Computed values

When CuAu-type InMg is calculated with r2SCAN, the net moment is 0.00 μB per atom.
We ran r2SCAN+rVV10 on GaSiPSe (R3m, no. 160) and found that its net moment is 0.00 μB per atom.